When gallium germanium telluride [P-3m1, no. 164] is calculated with HSE06+D3, the formation enthalpy is -0.2 eV per atom.
When BiAsTeSe2 [R3m, no. 160] is calculated with vdW-DF3-opt2, the formation enthalpy is -0.2 eV per atom.
We ran r2SCAN meta-GGA on La3Bi2Te [Immm] and found that its formation enthalpy is -1.5 eV per atom.
We ran r2SCAN meta-GGA on wurtz-stannite Li2CdGeO4 and found that its formation enthalpy is -1.9 eV per atom.
We ran r2SCAN meta-GGA on Ta2Re3Mn [P6_3/mmc, no. 194] and found that its formation enthalpy is -0.2 eV per atom.
When SrFe2(P2O7)2 [P-1] is calculated with r²SCAN+U+rVV10, the formation enthalpy is -2.5 eV per atom.
When NbN (phase not stated) is measured, the formation enthalpy is -237.7 kJ/mol (298 K). We ran DFT (PBEsol) on WC-type niobium mononitride and found that its formation enthalpy is -1.3 eV per atom.
When Cu15Mg8CrO32 [C2/m] is calculated with r²SCAN+U, the formation enthalpy is -1.3 eV per atom.
We ran r²SCAN+rVV10 on Y5S7 [C2/m] and found that its formation enthalpy is -2.4 eV per atom.
Experimentally, SnTe (Fm-3m) has a formation enthalpy of -61.3 kJ/mol, or -0.318 eV/atom (298 K). We ran r2SCAN meta-GGA on rhombohedral tin(II) telluride and found that its formation enthalpy is -0.3 eV per atom.
In experiments on CaZrO3 (Pnma), the formation enthalpy is -1766.9 kJ/mol (298 K). When CaZrO3 [Cmcm] is calculated with r²SCAN+rVV10, the formation enthalpy is -3.6 eV per atom.
We ran r2SCAN meta-GGA on ZrMn6AlSn5 [P-6m2, no. 187] and found that its formation enthalpy is -0.2 eV per atom.